{"formula": "In7Sn", "sg": "Fm-3m", "xc": "r²SCAN", "colour CIELAB (L*)": 96, "colour CIELAB (a*)": 0.00, "colour CIELAB (b*)": 0.00, "colour CIELAB (C*)": 0.00}